compound & case & method & remark & result \\
\hline
Cu2O(100) with 5.6 bridging OH per nm² (a model of copper's native oxide), carrying the product of O-H* + Ru(dmpd)2 → O-Ru(dmpd)* + Hdmpd & reaction Ru(dmpd)* + H2 → RuH* + Hdmpd, 1.43 nm² cell, gas at 10 Pa & transition-state theory on optB88-vdW//r²SCAN+rVV10 & not checked against measurements; the precursor's own reaction is doubtful; the reference surface relaxed to a lower form & Ea for desorption of the gaseous product (Arrhenius, 250 °C) 2.57 eV; log10(k_des/s⁻¹) of the gaseous product at 250 °C -4.1 \\
amorphous InGaZnO4 surface with an OH density of 6.9 nm⁻² & reaction Ru(PhEt)(Et-chd) → Ru(PhEt)* + Et-chd (Ru(PhEt)(Et-chd) = (1-ethyl-1,4-cyclohexadiene)(ethylbenzene)ruthenium), 1.16 nm² cell, gas at 10 Pa & transition-state theory on HSE06-D3(BJ)//r²SCAN+rVV10 & not checked against measurements; one patch of a glass that a learned potential made; the slab has a lower form; with estimated vibrations & Ea for desorption of the gaseous product (Arrhenius, 250 °C) 0.84 eV; log10(k_des/s⁻¹) of the gaseous product at 250 °C 6.3 \\
amorphous HfO2 with 6.7 OH per nm² & reaction O-H* + InCp → O-In* + CpH (InCp = (cyclopentadienyl)indium), 1.19 nm² cell, gas at 10 Pa & transition-state theory on ωB97M-V//r²SCAN+rVV10 & not checked against measurements; one patch of a glass that a learned potential made & Ea for desorption of the gaseous product (Arrhenius, 250 °C) 0.36 eV; log10(k_des/s⁻¹) of the gaseous product at 250 °C 12.5 \\
4H-SiC(0001) slab with every top-layer silicon atom terminated by one hydrogen atom & reaction Si-H* + Hf(NEtMe)4 → Si-Hf(NEtMe)3* + HNEtMe (Hf(NEtMe)4 = tetrakis(ethylmethylamido)hafnium), 1.56 nm² cell, gas at 10 Pa & transition-state theory on ωB97M-V//r²SCAN+rVV10 & not checked against measurements; on the hexagonally stacked one of this polytype's two terraces & Ea for desorption of the gaseous product (Arrhenius, 250 °C) 0.42 eV; log10(k_des/s⁻¹) of the gaseous product at 250 °C 11.9 \\
methylated amorphous SiO2 (a model of SiOCH), with 2.8 Si-CH3 and 1.4 OH per nm² & reaction Mo(PhEt)2 → Mo(PhEt)* + PhEt (Mo(PhEt)2 = bis(ethylbenzene)molybdenum), 1.45 nm² cell, gas at 10 Pa & transition-state theory on optB88-vdW//r²SCAN+rVV10 & not checked against measurements; one patch of a glass that a learned potential made; the slab may have a lower form & Ea for desorption of the gaseous product (Arrhenius, 250 °C) 0.72 eV; log10(k_des/s⁻¹) of the gaseous product at 250 °C 10.9 \\
wurtzite CoO(0001) with 5.7 bridging OH per nm² (a model of cobalt's native oxide) & reaction O-H* + HfCp(NMe2)3 → O-Hf(C5H5)(NMe2)2* + HNMe2 (HfCp(NMe2)3 = (cyclopentadienyl)tris(dimethylamido)hafnium), 1.40 nm² cell, gas at 10 Pa & transition-state theory on optB88-vdW//r²SCAN+rVV10 & not checked against measurements; an upper limit; this method nearly closes the oxide's gap & Ea for desorption of the gaseous product (Arrhenius, 250 °C) 0.50 eV; log10(k_des/s⁻¹) of the gaseous product at 250 °C 11.7 \\
amorphous Si3N4 with 4.3 NH2 and 4.3 NH per nm² & reaction N-H* + Mn(iPr-amd)2 → N-Mn(iPr-amd)* + HiPr-amd (Mn(iPr-amd)2 = bis(N,N'-diisopropylacetamidinato)manganese), 2.33 nm² cell, gas at 10 Pa & transition-state theory on r²SCAN+rVV10 & not checked against measurements; its edge-sharing tetrahedra may be unusually reactive; one patch of a glass that a learned potential made; the slab has a lower form & Ea for desorption of the gaseous product (Arrhenius, 250 °C) 1.19 eV; log10(ν_des / s⁻¹) of the gaseous product at 250 °C 19.8; log10(k_des/s⁻¹) of the gaseous product at 250 °C 8.3 \\
bare Cu(111) & reaction [C3H3N2]* + Ru(tmm)(CO)3 → [C3H3N2]Ru(tmm)(CO)2* + CO (Ru(tmm)(CO)3 = tricarbonyl(trimethylenemethane)ruthenium) at a full inhibitor layer of imidazole (bound by imidazole → C3H3N2* + ½ H2; 6.1 per nm²), less one molecule per cell,, 1.48 nm² cell, gas at 10 Pa & transition-state theory on r²SCAN+rVV10 & not checked against measurements; the separated products may be too high; with estimated vibrations & Ea for desorption of the gaseous product (Arrhenius, 250 °C) 1.09 eV; log10(ν_des / s⁻¹) of the gaseous product at 250 °C 14.5; log10(k_des/s⁻¹) of the gaseous product at 250 °C 4.0 \\
amorphous MoO3 with 4.1 OH per nm² (a model of molybdenum's native oxide) & reaction Ru(tmm)(CO)3 → Ru(tmm)(CO)2* + CO (Ru(tmm)(CO)3 = tricarbonyl(trimethylenemethane)ruthenium) at a full inhibitor layer of aniline (bound by aniline + OH* → C6H6N* + H2O; 2.7 per nm²), 1.46 nm² cell, gas at 10 Pa & transition-state theory on r²SCAN+rVV10 & not checked against measurements; a structure isn't fully relaxed; one patch of a glass that a learned potential made; with estimated vibrations & Ea for desorption of the gaseous product (Arrhenius, 250 °C) 0.16 eV; log10(ν_des / s⁻¹) of the gaseous product at 250 °C 14.2; log10(k_des/s⁻¹) of the gaseous product at 250 °C 12.6 \\
NH-covered TiN(111) with one group on every site that the next nitrogen layer would occupy & reaction N-H* + MoOCl4 → N-MoOCl3* + HCl, 0.93 nm² cell, gas at 10 Pa & transition-state theory on rev-vdW-DF2//r²SCAN+rVV10 & not checked against measurements; the path was followed in a higher electronic state & Ea for desorption of the gaseous product (Arrhenius, 250 °C) 0.34 eV; log10(k_des/s⁻¹) of the gaseous product at 250 °C 11.5 \\
bare TiSi2 (C54) (001) & reaction C4H10O3P* + H2 → BuPO3H2 + H* at a full inhibitor layer of butylphosphonic acid (bound by BuPO3H2 → PC4H10O3* + H*; 3.8 per nm²), 1.57 nm² cell, gas at 10 Pa & transition-state theory on optB88-vdW//r²SCAN+rVV10 & r2SCAN+rVV10 missed its lab check on layers' densities and losses; may be too slow, as its settled product isn't used; the slab has a lower form & Ea for desorption of the gaseous product (Arrhenius, 250 °C) 3.23 eV; log10(k_des/s⁻¹) of the gaseous product at 250 °C -10.7 \\
(OH + H)/Si(100)-(2×1) (1 OH and 1 H per dimer, all OH on the same side of the row) & reaction O-H* + Hf(NEtMe)4 → O-Hf(NEtMe)3* + HNEtMe (Hf(NEtMe)4 = tetrakis(ethylmethylamido)hafnium), 1.18 nm² cell, gas at 10 Pa & transition-state theory on optB88-vdW//r²SCAN+rVV10 & not checked against measurements; an upper limit & Ea for desorption of the gaseous product (Arrhenius, 250 °C) 0.82 eV; log10(k_des/s⁻¹) of the gaseous product at 250 °C 11.4 \\
clean (0001) surface of ruthenium & reaction [C3H4F3S]* + Ru(tmm)(CO)3 → [C3H4F3S]Ru(tmm)(CO)2* + CO (Ru(tmm)(CO)3 = tricarbonyl(trimethylenemethane)ruthenium) at a full inhibitor layer of CF3C2H4SH (bound by CF3C2H4SH → C3H4SF3* + ½ H2; 5.7 per nm²), less one molecule per cell,, 1.57 nm² cell, gas at 10 Pa & transition-state theory on optB88-vdW//r²SCAN+rVV10 & not checked against measurements; other bonds change too; the reference layer relaxed to a lower form; the separated products may be too high; with estimated vibrations & Ea for desorption of the gaseous product (Arrhenius, 250 °C) 1.45 eV; log10(k_des/s⁻¹) of the gaseous product at 250 °C 0.7 \\
(0001) facet of wurtzite-type ZnO bearing 5.6 bridging hydroxyl (OH) groups per square nanometer & reaction [C6H6N]* + Hf(NMe2)4 → NMe2* + [C6H6N]Hf(NMe2)3 (Hf(NMe2)4 = tetrakis(dimethylamido)hafnium) at a full inhibitor layer of aniline (bound by aniline + OH* → C6H6N* + H2O; 4.9 per nm²), less one molecule per cell,, 1.44 nm² cell, gas at 10 Pa & transition-state theory on r²SCAN+rVV10 & not checked against measurements; a surface atom is drawn up, over an unknown barrier; in the adsorbed product the ligand only bridges to the surface; other bonds change too; the polar slab has an unscreened field; with estimated vibrations & Ea for desorption of the gaseous product (Arrhenius, 250 °C) 1.74 eV; log10(ν_des / s⁻¹) of the gaseous product at 250 °C 23.3; log10(k_des/s⁻¹) of the gaseous product at 250 °C 6.5 \\
clean (110) surface of molybdenum & reaction [O]* + Mo(CO)6 → [O]Mo(CO)5* + CO at a full inhibitor layer of acetic acid (bound by AcOH → C2H3O* + O* + ½ H2; 3.9 per nm²), 1.54 nm² cell, gas at 10 Pa & transition-state theory on rev-vdW-DF2//r²SCAN+rVV10 & not checked against measurements; with estimated vibrations & Ea for desorption of the gaseous product (Arrhenius, 250 °C) 1.14 eV; log10(k_des/s⁻¹) of the gaseous product at 250 °C 8.0 \\
amorphous WO3 with 4.1 OH per nm² (a model of tungsten's native oxide), carrying the product of O-H* + Mo(cht)(CO)3 → O-Mo(CO)3(cht·H)* & reaction Mo(CO)3(cht·H)* + H2 → MoH(CO)3* + cht·H2, 1.46 nm² cell, gas at 10 Pa & transition-state theory on HSE06-D3(BJ)//r²SCAN+rVV10 & not checked against measurements; one patch of a glass that a learned potential made; other bonds change too; the precursor's own reaction is doubtful & Ea for desorption of the gaseous product (Arrhenius, 250 °C) 0.83 eV; log10(k_des/s⁻¹) of the gaseous product at 250 °C 10.6 \\
clean (111) surface of platinum & reaction C2H3O2* + H2O → AcOH + OH* at a full inhibitor layer of acetic acid (bound by AcOH → C2H3O2* + ½ H2; 7.2 per nm²), 1.67 nm² cell, gas at 10 Pa & transition-state theory on rev-vdW-DF2//r²SCAN+rVV10 & r2SCAN+rVV10 missed its lab check on layers' densities and losses & Ea for desorption of the gaseous product (Arrhenius, 250 °C) 1.00 eV; log10(k_des/s⁻¹) of the gaseous product at 250 °C 7.4 \\
hydroxylated monoclinic ZrO2(-111), with 4.5 bridging OH per nm² & reaction C2H5O* + H2O → EtOH + OH* at a full inhibitor layer of ethanol (bound by EtOH + OH* → C2H5O* + H2O; 4.5 per nm²), 1.33 nm² cell, gas at 10 Pa & transition-state theory on optB88-vdW//r²SCAN+rVV10 & r2SCAN+rVV10 missed its lab check on layers' densities and losses; other bonds change too & Ea for desorption of the gaseous product (Arrhenius, 250 °C) 0.60 eV; log10(k_des/s⁻¹) of the gaseous product at 250 °C 12.1 \\
AlN(0001), with NH2 on three in four of the top Al atoms and NH3 on the rest, carrying the product of N-H* + Ru(acac)2(CO)2 → N-Ru(acac)(CO)2* + Hacac & reaction Ru(acac)(CO)2* + H2 → RuH(CO)2* + Hacac, 1.00 nm² cell, gas at 10 Pa & transition-state theory on ωB97M-V//r²SCAN+rVV10 & not checked against measurements; the polar slab has an unscreened field; the precursor's own reaction is doubtful & Ea for desorption of the gaseous product (Arrhenius, 250 °C) 0.75 eV; log10(k_des/s⁻¹) of the gaseous product at 250 °C 9.6 \\
clean (0001) surface of cobalt & reaction C6H9* + H2O → hexyne + OH* at a full inhibitor layer of 3-hexyne (bound by hexyne → C6H9* + ½ H2; 3.4 per nm²), 1.47 nm² cell, gas at 10 Pa & transition-state theory on r²SCAN+rVV10 & this method missed its lab check on layers' densities and losses & Ea for desorption of the gaseous product (Arrhenius, 250 °C) 1.28 eV; log10(ν_des / s⁻¹) of the gaseous product at 250 °C 20.6; log10(k_des/s⁻¹) of the gaseous product at 250 °C 8.3 \\
Ru(cymene)(chd)-dosed a-TiO2, 4.1 OH/nm², i.e. O-H* + Ru(cymene)(chd) → O-Ru(cymene)(chd·H)* & reaction Ru(cymene)(chd·H)* + H2 → RuH(cymene)* + chd·H2, 1.46 nm² cell, gas at 10 Pa & transition-state theory on HSE06-D3(BJ)//r²SCAN+rVV10 & not checked against measurements; one patch of a glass that a learned potential made & Ea for desorption of the gaseous product (Arrhenius, 250 °C) 0.91 eV; log10(k_des/s⁻¹) of the gaseous product at 250 °C 8.3 \\